Computed values

DFT-PBEsol run on Sc2CaS4 (Fd-3m) (remark: doubtful: it includes the strain energy of another functional's geometry) finished: formation energy from the elements = -2.05 eV per atom
PBEsol+D3(BJ) run on CuAu-ordered Ga0.5Al0.5As finished: cell volume per atom = 22.2 Å^3/atom
DFT-PBE run on Hf2CrN3 (P-3m1), +4.5% biaxial strain in the (0001) plane finished: net spin moment = 0.26 μ_B/atom
DFT-PBE run on ordered W0.25Mo0.75Te2 (Imm2), [100] axis strained uniaxially by +0.5% finished: mh* (harmonic average over directions) = 1.272 m_e
optB86b-vdW run on PbSnSSe (Pmm2), -0.75% biaxial strain in the (001) plane finished: cell volume per atom = 27.1 Å^3/atom
PBE+D3(BJ) run on Hg2AsF (P-6m2) finished: D(E) averaged from about 0.2 eV below to about 0.2 eV above EF = 0.231 states/eV per atom
DFT-PBEsol run on Pt3CoAl4 (R3) finished: formation energy from the elements = -0.87 eV per atom
r2SCAN+D3(BJ) run on Mg6SSe5 (R3) finished: formation energy from the elements = -1.51 eV per atom